First-principles data

Q: What does rev-vdW-DF2 give for Ti(N(CH3)2)2(C2H4)Cl adsorbed on Al-terminated γ-TiAl(110)?
A: The Bader charge on the adsorbate (net) is -1.70 e, the ΔWF on adsorption, 1.83 nm² per adsorbate is -0.15 eV and the maximum harmonic vibrational wavenumber of the adsorbate is 3088 cm-1.

Task: estimate the rev-vdW-DF2 result for OH on Si-terminated tetragonal MoSi₂(112).
Answer: Bader charge on the adsorbate (net) -0.81 e, ΔWF on adsorption, 1.24 nm² per adsorbate -0.01 eV and maximum harmonic vibrational wavenumber of the adsorbate 3692 cm-1

Q: What does r²SCAN+rVV10 give for aniline adsorbed on bare monoclinic HfO2(001) (coverage 0.95 per nm², intact) (remark: the surface is metastable, as it has a lower form)?
A: The Bader charge on the adsorbate (net, positive for electron loss) is 0.08 e and the adsorption-induced vacuum level shift is -0.81 eV.

Q: What does r²SCAN+rVV10 give for PO(OMe)3 adsorbed on α-cristobalite SiO2(101) with 4.9 single silanols per nm² (coverage 0.61 × 10¹⁴ cm⁻², molecular state)?
A: The Bader charge on the adsorbate (net, positive for electron loss) is 0.07 e and the adsorption-induced vacuum level shift is -0.54 eV.

Q: What does rev-vdW-DF2 give for adsorbed COOH on Cu(111)?
A: The Bader charge on the adsorbate (net) is -0.44 e, the ΔWF on adsorption, 0.9 nm² per adsorbate is -0.40 eV and the maximum harmonic vibrational wavenumber of the adsorbate is 3445 cm-1.

Q: What does rev-vdW-DF2 give for BH2 adsorbed on Ru(10-11)?
A: The Bader charge on the adsorbate (net) is -0.25 e, the ΔWF on adsorption, 0.93 nm² per adsorbate is -0.09 eV and the maximum harmonic vibrational wavenumber of the adsorbate is 1860 cm-1.

Task: estimate the r²SCAN+rVV10 result for Hf(NEtMe)4 adsorbed on bare Si(100), with buckled dimers (p(2×2)) (coverage 0.42 × 10¹⁴ cm⁻², molecular state).
Answer: Bader charge on the adsorbate (net, positive for electron loss) -0.26 e and adsorption-induced vacuum level shift -1.00 eV

Q: What does rev-vdW-DF2 give for the CH₃N(CH₂)NH₂ adsorbate on the mixed molybdenum/nitrogen termination of beta-Mo₂N(001)?
A: The Bader charge on the adsorbate (net) is -0.38 e, the ΔWF on adsorption, 1.08 nm² per adsorbate is -0.90 eV and the maximum harmonic vibrational wavenumber of the adsorbate is 3361 cm-1.

Task: estimate the rev-vdW-DF2 result for Mo(CH3)Br3 adsorbed on Mo(110) (remark: some starts fell apart, so it may be short-lived).
Answer: Bader charge on the adsorbate (net) -1.45 e, ΔWF on adsorption, 1.12 nm² per adsorbate -0.62 eV and maximum harmonic vibrational wavenumber of the adsorbate 2980 cm-1

Q: What does rev-vdW-DF2 give for SiH3SiH2SiH2 adsorbed on Si-terminated Mo3Si(110) (remark: an adsorbate has partly split)?
A: The Bader charge on the adsorbate (net) is -0.43 e, the ΔWF on adsorption, 1.35 nm² per adsorbate is -0.12 eV and the maximum harmonic vibrational wavenumber of the adsorbate is 2145 cm-1.

Q: What does rev-vdW-DF2 give for adsorbed CHCHCHCO on Rh(111)?
A: The Bader charge on the adsorbate (net) is -0.63 e, the ΔWF on adsorption, 1.01 nm² per adsorbate is -0.48 eV and the maximum harmonic vibrational wavenumber of the adsorbate is 3059 cm-1.

Q: What does rev-vdW-DF2 give for atomic C adsorbed on Ni-terminated δ-Ni2Si(100) (axes b < a < c)?
A: The Bader charge on the adsorbate (net) is -1.01 e, the ΔWF on adsorption, 1.05 nm² per adsorbate is 0.18 eV and the maximum harmonic vibrational wavenumber of the adsorbate is 713 cm-1.

Q: What does r²SCAN+rVV10 give for GeBr4 adsorbed on hydroxylated α-Al2O3(0001), with 15.3 bridging OH per nm² (coverage 0.73 per nm², intact)?
A: The Bader charge on the adsorbate (net, positive for electron loss) is 0.03 e and the adsorption-induced vacuum level shift is -0.02 eV.

Q: What does r²SCAN+rVV10 give for SiMe4 adsorbed on bare TiN(100) (coverage 0.86 × 10¹⁴ cm⁻², molecular state)?
A: The Bader charge on the adsorbate (net, positive for electron loss) is -0.06 e and the change in surface work function due to the adsorbate is -0.23 eV.

Q: What does rev-vdW-DF2 give for atomic H adsorbed on N-terminated ε-TaN(10-11)?
A: The Bader charge on the adsorbate (net) is -0.52 e, the ΔWF on adsorption, 1.12 nm² per adsorbate is -0.01 eV and the maximum harmonic vibrational wavenumber of the adsorbate is 1359 cm-1.

Q: What does rev-vdW-DF2 give for Al/Ir-terminated IrAl(110) with adsorbed Al(C₂H₅)₃Cl (remark: a bond is so stretched that an adsorbate may be little more than its pieces; some starts fell apart, so it may be short-lived)?
A: The Bader charge on the adsorbate (net) is -0.08 e, the ΔWF on adsorption, 1.02 nm² per adsorbate is -0.61 eV and the maximum harmonic vibrational wavenumber of the adsorbate is 3012 cm-1.